{"formula": "monoclinic Sr₂CaZn₉", "sg": "C2/m, No. 12", "case": "(100) face, film thickness 13.5 Å", "xc": "DFT-r2SCAN", "avg. NN distance rNN [Å]": 2.732, "z_max − z_min of the slab's atomic positions [Å]": 12.45, "shortest nearest-neighbor distance [Å]": 2.473}